Q: What does HSE06 give for CuNb₂CS₂ (No. 156)?
A: The density of states within about 0.2 eV of the Fermi level is 0.196 states/eV per atom, the shear modulus (Hill average) is 79.38 GPa, the Young's modulus (Hill average) is 204.6 GPa, the elastic constant C11 is 280.4 GPa, the elastic constant C12 is 85.10 GPa and the elastic constant C13 is 107.0 GPa.